First-principles data

Q: What does r2SCAN meta-GGA give for the (010) facet of Ti2MoC3 (titanium molybdenum carbide) (space group Pnma, No. 62)?
A: The specific surface energy is 1.44 J m⁻².

Task: estimate the r2SCAN meta-GGA result for In2N (indium nitride) (space group R3m, No. 160).
Answer: volume per atom 19.4 Å3/atom

Task: estimate the r2SCAN meta-GGA result for Zr6Si (zirconium silicide) (space group I4/mmm, No. 139).
Answer: total magnetic moment per atom 0.00 μB per atom

Task: estimate the r2SCAN meta-GGA result for Cu2PtRuO5 (copper platinum ruthenium oxide) (space group P2/m, No. 10).
Answer: ΔHf -0.81 eV atom⁻¹